Calculated properties

When a Zn atom (bonded to 4 O; 3.09 Å from the defect) at interstitial H (charge -1; as a hydroxyl; nearest metals Zn at 2.3 Å, Zn at 2.4 Å, Zn at 2.6 Å, Ga at 2.6 Å and Zn at 2.6 Å) in a-GaZnO (Ga:Zn = 1:5) is calculated with LAK on r2SCAN geometries (remark: such values missed their lab check; a learned potential made the glass; metals trap two of the electrons, and in HSE06 such forms are almost never as stable as charge +1; includes a lasting rearrangement of the glass; the sign means little, as η is near 1), the QCC C_Q for Zn-67 is 13.2 MHz.

We ran PBEsol ΔSCF on HSE06 geometries on a Ga atom (bonded to 3 N at 1.93 to 1.94 Å; 2.0 Å from the defect's centre; 4.2 Å into the GaN from the interface at the N face (000-1) of GaN) at an N vacancy (charge +1; 3.6 Å into the GaN from the interface at the N face (000-1) of GaN) in a stack of coherent epitaxial film of Al<sub>0.25</sub>Ga<sub>0.75</sub>N on the (0001) surface of GaN (remark: atoms' shifts narrowly missed their lab check; one small model of the interface; the alloy is an ordered stand-in) and found that its Ga 2p chemical shift relative to the same atom in the absence of the defect is 0.51 eV, its Ga 2p initial-state shift referenced to the same atom without the defect is 0.91 eV and its Ga 2p chemical shift due to final-state effects, relative to the same atom in the defect-free system is -0.40 eV.

We ran rev-vdW-DF2 on r2SCAN+rVV10 geometries on one Ar atom in amorphous GeO2 (at one cell's bottleneck, in a ring of 11 Ge and 11 O atoms, centred 1.79 Å from the nearest atom of the undisturbed glass, closest contact Ar to O 2.65 Å) (remark: not checked against measurements; a learned potential made the glass) and found that its energy barrier for permeation from the gas phase to the highest saddle point on the most favourable path through the glass is 1.76 eV and its migration barrier from the lowest-energy site to the highest saddle point on the most favorable path through the glass is 1.91 eV.

When the reaction Si-N + H2S → Si-SH + H-N of one molecule with one Si-N bond in Si<sub>2</sub>N<sub>2</sub>O in the amorphous state (one representative scissile bond of 1.75 Å making angles of 87° and 134° at N, first shells: 1 O and 3 N around the attacked Si, 3 Si around the leaving N) is calculated with r2SCAN+rVV10 (remark: a learned potential made the glass), the zero-point energy correction to the pre-reaction complex energy (relative to the free gas and the empty glass) is 0.10 eV.

We ran r2SCAN molecular dynamics on one impact of a neutral 35 eV Ar atom on F-bearing amorphous SiO<sub>2</sub>, rearranged (θ = 0°, impact point 0.1 Å from the uppermost Si atom, impact parameter 0.89 Å to an F at +0.8 Å and 0.10 Å to an Si at −0.4 Å relative to the top, T<sub>s</sub> = 0 K, at the instant of maximum projectile force) (remark: one trajectory, not a mean; a learned potential made the glass) and found that its force F exerted on the projectile is 29.0 eV/Å, its d(projectile–nearest F) is 1.59 Å, its depth of the projectile relative to the highest host atom (positive below, negative above) is -1.90 Å and its projectile kinetic energy E<sub>k</sub> is 22.54 eV.

When a B atom (in B2H5; bonded to 4 H and B) of the adsorbed product of the step B2H6 → H* + B2H5* (B2H6 dissociates at its B-H bond) on bare Mo(110) (coverage 0.89 per nm²) is calculated with r2SCAN+rVV10 (remark: the product may have lower forms), the distance from B to its nearest bonded H neighbour is 1.19 Å, the largest bonded B–H distance is 1.32 Å, the B-B bond distance is 1.78 Å and the height above the topmost non-hydrogen atom of the adsorbate-free surface is 3.4 Å.

We ran r2SCAN+rVV10 on hydroxylated MgO(111) (13.1 bridging OH/nm²) after OH → F exchange at 9.8 sites per nm² (cell area 0.92 nm²) and found that its back-bond scission count per cell is 0.

We ran HSE06 ΔSCF on r2SCAN geometries on an O atom (neighbours Ga at 1.88 Å (which has 4 O), Ga at 2.04 Å (4 O), Ga at 2.04 Å (4 O), In at 2.19 Å (6 O); 2.34 Å from the defect) at interstitial H (charge -1; as H on metal; nearest metals Ga at 1.6 Å, Ga at 1.9 Å, Ga at 2.6 Å, Ga at 2.9 Å and Ga at 3.0 Å) in a-InGaO (In:Ga = 1:5) (remark: not checked against measurements; a learned potential made the glass; usually not the lowest form at this charge; without the cell's charged background, about 0.2 eV higher per unit of positive charge) and found that its O 1s core-level binding energy shift relative to the O average in the defect-free film is 0.24 eV.

We ran DFT (r2SCAN) on one Cl atom captured by the N monovacancy in HfN (hafnium nitride) (Fm-3m) (Cl adjacent to 6 Hf and 12 N) (remark: not checked against measurements; the small cell strains the interstitial, raising its energy) and found that its binding energy of interstitial chlorine to the vacancy excluding ZPE (positive for attraction) is 5.23 eV and its ZPE-corrected binding energy of interstitial chlorine to the vacancy (positive for attraction) is 5.23 eV.

When the etch step I2(g) → I (on the site's neighbour I) + I (on the site's neighbour Si), with the surface's Si-Si (the named bond) parted (the first reaction of I2 near the Si-Si chain bond of (*Si)(*SiH)SiI2; once the site has reacted with 1 HI) on Si(110) surface with each topmost Si atom bonded to one H atom (in-plane cell area of 1.25 nm²) is calculated with transition-state theory on rev-vdW-DF2//r2SCAN+rVV10 (remark: r2SCAN+rVV10 missed its lab check on barriers; a barrierless path may exist; a lower path may exist; another bond may react more easily), the log10 of the reaction rate per free site in s⁻¹ from the gas phase at 1 Torr and 250 °C is -2.4, the log10 of the reaction rate per free site in s⁻¹ from the gas phase at 1 Torr and 600 °C is -0.3, the log10 k (k in s⁻¹, reaction from the adsorbed state, 25 °C) is -6.4, the log10 k (k in s⁻¹, reaction from the adsorbed state, 250 °C) is 1.9 and the log10 k (k in s⁻¹, reaction from the adsorbed state, 600 °C) is 6.3.

When the gas-phase protolysis AlH(CH3)2 + CH3CH2OH → Al(CH3CH2O)(CH3)2 + H2 is calculated with CCSD(T)//ωB97X-D3(BJ), the enthalpy of reaction at 298 K is -134.8 kJ mol⁻¹.

We ran RPBE//rev-vdW-DF2 on the reaction Ni(CH2CHCH2)(Cp)* → Ni(Cp)* + CH2CHCH2* on Ni/Si-terminated NiSi(111) precovered with 2.6 H per nm² (1.16 nm² cell) (remark: the barrier may be too high, as the path starts above the reactants' lowest state; the layer rearranges into a higher form than its reference, and a lower one may exist) and found that its apparent activation barrier, referenced to the gas-phase reactant is 1.08 eV and its ΔE<sub>TS</sub> relative to the clean surface (gas-phase reference for both) is 1.22 eV.

When the reaction O-GaEt2* + H2O → O-GaEt(OH)* + C2H6 (co-reactant's ligand exchange; following O-H* + GaEt3 → O-GaEt2* + C2H6; the grafted Ga is bonded to one O and one OH of the surface) on monoclinic HfO<sub>2</sub>(-111) ALD starting surface with 2.3 terminal hydroxyls and 2.3 bridging hydroxyls (OH) per nm² (surface supercell of 1.31 nm²) is calculated with rev-vdW-DF2//r2SCAN+rVV10 (remark: not checked against measurements), the precursor-state adsorption energy before reaction (negative = bound) is -1.25 eV, the ΔE<sub>rxn</sub> from the separated reactants to the separated products is -1.55 eV, the ΔE<sub>rxn</sub> from the separated reactants to the adsorbed products, prior to desorption is -1.82 eV and the energy required to desorb the gaseous product is 0.27 eV.

We ran all-electron r2SCAN ΔSCF on r2SCAN+rVV10 geometries on an N atom (bonded to 2 H and C; N-C 1.47 Å) of gaseous ethylenediamine (isolated molecule) and found that its N 1s binding energy shift relative to N bonded to 3 H in gas-phase NH<sub>3</sub> is -0.55 eV.

We ran r2SCAN on HSE06 geometries on a Tc atom occupying a Ti lattice site in tetragonal STO (I4/mcm) (defect charge 0, electron spin 3/2, point symmetry ~C1) (remark: some of the distortion may be the host's own) and found that its sum of O atomic spin populations is 0.67 electrons, its sum of Sr atomic spin populations is 0.01 electrons, its sum of Tc atomic spin populations is 2.08 electrons and its sum of Ti atomic spin populations is 0.23 electrons.

When intact adsorbed SiH3(NiPr2) on pristine tungsten (110) substrate (surface concentration Γ = 0.88 nm⁻²) is calculated with r2SCAN on r2SCAN+rVV10 geometries (remark: partly dissociated, with a bond stretched by over 18%; at best metastable, as a reacted form is lower), the work function after adsorption is 4.09 eV.